First-principles data

When Mo2Co in I4/mcm is calculated with r2SCAN meta-GGA, the unscreened plasma frequency is 3.50 eV, the rms electron group velocity at EF is 2.69 ×10⁵ m/s, the figure of merit ρ0λ is 11.8 ×10⁻¹⁶ Ω m², the lowest plasma frequency ωp is 3.33 eV, the largest intraband plasma frequency is 3.83 eV and the resistivity–mean free path product along the best axis is 10.3 ×10⁻¹⁶ Ω m².
When tetragonal FrEuCl3 in P4/mbm, tetragonal is calculated with r²SCAN+U, the site-averaged Eu spin moment (incl. induced contributions) is 6.96 μ_B.